Crystal	Space group	Method	Remark	Magnetization M [μB per atom]
Cd₂Sc₂O₅	#147	r2SCAN	-	0.00
AsTeCl	Pnma	r2SCAN+rVV10	-	0.00
BiCu₃SnS₄	#6	r2SCAN+rVV10	-	0.00
indium monoselenide	#139	r2SCAN	-	0.00
2H-YCuO₂	#194	r2SCAN	-	0.00
MgBeSe2	I-42d	r2SCAN+rVV10	-	0.00
Cs₉(CN)₂Cl₇	#157	r2SCAN	-	0.00
CaAlC₂	#1	r2SCAN+rVV10	-	0.00
Fe₆Pd	#47	r2SCAN	-	2.45
Au₂GaSi₂	#164	r2SCAN	-	0.00
YMn₃O₅	#156	r2SCAN	-	0.00
Fe2VSi	Fm-3m	r2SCAN	-	0.00
Mn₄NiSiB₂	#140	r2SCAN	-	1.37
Mg3NiSb	P2	r2SCAN+rVV10	-	0.00
Cs₅Li₃Al₆TiF₃₀	#8	r2SCAN	-	0.00
InRhTiO₅	#1	r2SCAN	-	0.00
MnF2	P-31m	r2SCAN+U	-	0.56
CaOs₂O₆	#62	r2SCAN	-	0.00
MnTe2	P-3m1	r2SCAN	-	1.04
PtGaSi₂	#2	r2SCAN	-	0.00
WNi	#141	r2SCAN	-	0.47
Hf₃Cr₃Si₃H₂	#59	r2SCAN	-	0.00
SnMo₂O₆	#14	r2SCAN+U+rVV10	the magnetic order is undecided	0.44
FePdSbO5	P21	r2SCAN+U+rVV10	-	0.00